Simulation summary

r2SCAN+rVV10 run on anatase TiO2:Dy,F (1 Dy replacing Ti, 1 F replacing O, 16-formula-unit cell), configuration: lowest-energy found, stress: none, space group: Pm (remark: not checked against measurements; functionals give different space groups) finished: mean bond length of Ti = 1.942 Å, shortest bond of Ti = 1.846 Å, effective coordination number of Ti = 5.8, largest displacement of Ti from its ideal site = 0.19 Å, mean bond length of Dy = 2.194 Å, shortest bond of Dy = 2.114 Å